DFT results

pristine Cu(111), reaction Hf(NMe2)4 → C8H23HfN4* + H* (by C-H scission; Hf(NMe2)4 = tetrakis(dimethylamido)hafnium) at a full inhibitor layer of butyl(dimethylamino)dimethylsilane (bound by SiMe2(nBu)(NMe2) → SiC8H20N* + ½ H2; 1.3 per nm²), less one molecule per cell,, 1.48 nm² cell, gas at 10 Pa
functional: transition-state theory on r2SCAN+rVV10
remark: not checked against measurements; no path to this product was searched; with estimated vibrations
log10 of the reverse rate constant in s⁻¹ (250 °C): 6.3